Crystal & Symmetry & Method & Cell volume per atom [Å^3/atom] \\
\hline
Ca2Pd4GeSi & P-3m1 & DFT (r2SCAN) & 19.3 \\